Calculated properties

Compound & Space group & Case & Theory & Result & experiment \\
\hline
AlAs$_2$Ga$_5$Sb$_4$ & Cm & neutral H at an interstitial site, 36-atom supercell & r2SCAN & maximum host-atom displacement Δr$_{max}$ 0.597 Å & - \\
Ag$_2$CdSeSiTe$_3$ & Cm & - & HSE06 & separation of the closest pair of atoms 2.300 Å & - \\
HgSe & Pnma & two-dimensional (2D) nanosheet, 3 layers thick & rVV10 & IP 5.3 eV & HgSe (F-43m): ionisation energy = 5.8 eV (photoelectric threshold) \\
InNb$_2$Ru$_3$ & P4/mmm & neutral In vacancy, 24 atoms per supercell, pure elements as reference & PBEsol & formation enthalpy 1.7 eV & - \\